Formula & Space group & Theory & Result \\
\hline
rubidium mercury iron fluoride RbHg$_2$FeF$_8$ & P$\bar{1}$, No. 2 & r2SCAN+U & average volume per atom 16.3 Å³/atom \\
intermetallic PuMgRuRh & F$\bar{4}$3m, No. 216 & r2SCAN meta-GGA & magnetization 0.71 T; spin polarization P at the Fermi energy 74 % \\